DFT results

According to PET-OMat-S (machine-learned potential), a neutral cobalt self-interstitial in orthorhombic SrCo₂Ga₃ intermetallic (Cmcm) (24-atom cell, from the pure elements) has an E_form of 2.13 eV. According to r2SCAN, a neutral Al vacancy (next to 8 Al, 3 Nb and 1 W) in TiNb2WAl12 (Cmm2) (48-atom cell, from the pure elements) has an E_form of 1.91 eV.